We ran r²SCAN on FeNi2TeO6 (R3) (remark: not the ground state; doubtful: it includes the strain energy of another functional's geometry) and found that its formation energy is -1.2 eV/atom.